Compound  System  Functional  Remark  Shortest pseudocubic lattice parameter [Å]  Median of the three pseudocubic lattice parameters [Å]  Longest pseudocubic lattice parameter [Å]
monoclinic (P21/c) ZrO2 with Ba on 3.12% of the cation sites and compensating vacancies on 1.56% of the O sites  clamped to the polar phase's (001) plane at +3% biaxial strain, in its own lowest orientation, one quasi-random Zr31BaO63 cell  r²SCAN  not checked against measurements  5.141  5.227  5.467